DFT results

Li2TaNbO6 (space group R3); DFT-LDA (remark: doubtful); mean electron mass 1.15 electron masses
Sn₄Ge₄SeTe₇ (space group Cm), -2.25% biaxial strain in the (100) plane; r2SCAN meta-GGA; lattice constant a 31.10 Å; lattice constant b 4.211 Å; lattice constant c 7.336 Å; density 6.024 g/cm³; mean distance to the nearest neighbour 2.810 Å; shortest distance from Se to its first shell of neighbours 2.574 Å
antifluorite Li₂Te (space group Fm3̄m), at 0.5 GPa; HSE06@PBE; calculated smallest direct gap 4.005 eV
Zn₂Cd₂S₃Se (space group P3m1), +0.5% uniaxial strain along [0001]; Stillinger-Weber (force field); energy relative to the unstrained cell 0.195 meV/atom; uniaxial stress, positive in tension 0.558 GPa